First-principles data

* wurtzite zinc oxide, Na_Zn-S_O pair, charge +1, atom: Na with 5 O at 2.16 to 2.72 Å, 3 Zn at 2.61 to 2.79 Å and 1 S at 2.68 Å, part of the defect: PBEsol ΔSCF on r²SCAN geometries (remark: such values missed their lab check, which had only other elements) Na 1s core-level binding energy shift relative to substitutional Na on the Zn site in charge state -1 1.57 eV
* alpha-calcium fluoride, Na_Ca-Hᵢ pair, charge 0, atom: Na with 1 H at 2.18 Å and 8 F at 2.20 to 2.55 Å, part of the defect: HSE06 ΔSCF on r²SCAN geometries (remark: such values missed their lab check, which had only other elements) Na 1s core-level binding energy shift relative to substitutional Na on the Ca site in charge state -1 0.70 eV